Simulation summary

Calculations on rhombohedral In5AlN6 [R3, no. 146] with PBE0 yield a cell volume per atom of 14.5 Å3/atom.

Calculations on Ti2FeSn3 [Cmmm] with PBEsol (remark: not the ground state) yield a bulk modulus B0 of 98 GPa.

Calculations on tetragonal Cs2TiBr5I [I4mm, no. 107] (ε_biax = -0.5% in the (110) plane) with PBEsol yield a minimum optical phonon frequency ω_min at the Γ point (imaginary modes negative) of 29.02 cm-1.

With r2SCAN, we obtain for triclinic Zn6S2TeSe3 [P1, no. 1] (uniaxial [001] strain of -0.75%) a unit cell dimension a of 6.923 angstrom, a lattice parameter b of 6.920 angstrom, a c of 6.865 angstrom, a volumetric mass density of 5.064 g cm⁻³, an average nearest-neighbour interatomic distance of 2.390 angstrom and a shortest bond length from Te to its first coordination sphere of 2.592 angstrom.